Calculated properties

formula & case & functional & remark & result \\
\hline
a Ge dangling bond (backed by three O) near the interface of GeO2 on Ge(001) & 3.7 Å into the amorphous GeO2 from interface 2, total charge 0, reaction: Ge• + HCl → Ge-Cl + H & r2SCAN & one path at one site in one model; the released atom ends up bonded, not free; an end point may not be fully relaxed; the path dips below its start; not checked against measurements & EIS relative to neutral DB + HCl(g) -0.22 eV \\
•Ga≡N3 defect near the interface of SiO2 on polar-face Al0.25Ga0.75N & 0.6 Å into the Al0.25Ga0.75N from interface 1, the metal face, (0001), of Al0.25Ga0.75N against SiO2, total charge 0, reaction: Ga• + HCl → Ga-Cl + H & r2SCAN & one path at one site in one model; the released atom ends up bonded, not free; an end point may not be fully relaxed; may include a change elsewhere in the stack; the path dips below its start; not checked against measurements & EIS relative to neutral DB + HCl(g) 0.33 eV \\
Ga dangling bond back-bonded to three N atoms near the Al2O3/Al0.25Ga0.75N(0001) interface & 0.9 Å into the Al0.25Ga0.75N from interface 1, the Ga face, (0001), of Al0.25Ga0.75N against Al2O3, total charge 0, reaction: Ga• + HCl → Ga-Cl + H & HSE06 & one path at one site in one model; not checked against measurements & EIS relative to neutral DB + HCl(g) 2.31 eV; TS energy referenced to the separated reactants, neutral dangling bond and gas-phase HCl 2.36 eV; FS energy referenced to the separated reactants, neutral dangling bond and gas-phase HCl 1.84 eV; energy of the separated products relative to the separated reactants 1.64 eV \\
DB_Si (Ge2O back-bond configuration) near the Si0.75Ge0.25(001)/SiO2/HfO2 interface (Si0.75Ge0.25 at the in-plane lattice constant of Si) & 0.4 Å into the Si0.75Ge0.25 from interface 4, the lower (001) face of Si0.75Ge0.25 against SiO2, total charge 0, reaction: Si• + HCl → Si-Cl + H & r²SCAN+rVV10 & one path at one site in one model; the released atom ends up bonded, not free; not checked against measurements & EIS relative to neutral DB + HCl(g) -0.82 eV; TS energy referenced to the separated reactants, neutral dangling bond and gas-phase HCl 0.01 eV; energy of the separated products relative to the separated reactants -0.10 eV \\
a Ga dangling bond (backed by two As and one O) near the interface of Al2O3 on cation-terminated In0.5Ga0.5As(001) & 0.5 Å into the In0.5Ga0.5As from interface 2, the lower cation-terminated (001) face of In0.5Ga0.5As against Al2O3, total charge 0, reaction: Ga• + HCl → Ga-Cl + H & HSE06 & one path at one site in one model; the dangling bond's spin starts on another atom; the released atom ends up bonded, not free; not checked against measurements & EIS relative to neutral DB + HCl(g) 0.29 eV; TS energy referenced to the separated reactants, neutral dangling bond and gas-phase HCl 0.42 eV; energy of the separated products relative to the separated reactants 0.70 eV \\
Si dangling bond back-bonded to three O atoms near the interface of SiO2 on the polar (0001) and (000-1) faces of 4H-SiC & 4.6 Å into the amorphous SiO2 from interface 1, the Si face, (0001), of 4H-SiC against SiO2, total charge 0, reaction: Si• + HCl → Si-Cl + H & RPBE & one path at one site in one model; not checked against measurements & EIS relative to neutral DB + HCl(g) 0.56 eV; TS energy referenced to the separated reactants, neutral dangling bond and gas-phase HCl 1.03 eV; FS energy referenced to the separated reactants, neutral dangling bond and gas-phase HCl 0.59 eV; energy of the separated products relative to the separated reactants 0.38 eV \\
•Si≡Si3 defect near the HfO2/Si(001) interface & 0.7 Å into the Si from interface 2, the lower (001) face of Si against HfO2, total charge 0, reaction: Si• + HCl → Si-Cl + H & r²SCAN+rVV10 & one path at one site in one model; the released atom ends up bonded, not free; not checked against measurements & EIS relative to neutral DB + HCl(g) -0.13 eV; TS energy referenced to the separated reactants, neutral dangling bond and gas-phase HCl -0.09 eV; energy of the separated products relative to the separated reactants 0.12 eV \\
near-interface Si dangling bond backed by three O, SiO2 on Si0.5Ge0.5(001) strained to Si & 3.6 Å into the amorphous SiO2 from interface 2, total charge 0, reaction: Si• + HCl → Si-Cl + H & RPBE & one path at one site in one model; an end point may not be fully relaxed; not checked against measurements & EIS relative to neutral DB + HCl(g) 0.40 eV; TS energy referenced to the separated reactants, neutral dangling bond and gas-phase HCl 0.68 eV; FS energy referenced to the separated reactants, neutral dangling bond and gas-phase HCl 0.19 eV; energy of the separated products relative to the separated reactants -0.04 eV \\
a Si dangling bond (backed by two N and one O) near the interface of Si2N2O on Si(001) & 3.5 Å into the amorphous Si2N2O from interface 1, total charge 0, reaction: Si• + HCl → Si-Cl + H & RPBE & one path at one site in one model; an end point may not be fully relaxed; the path dips below its start; not checked against measurements & EIS relative to neutral DB + HCl(g) 1.95 eV \\